Si4GeC3 [P-43m], ε_[111] = +1%, uniaxial
functional: optB86b-vdW
remark: doubtful
density of states N(E) averaged over approximately EF ± 0.2 eV: 0.110 states/eV per atom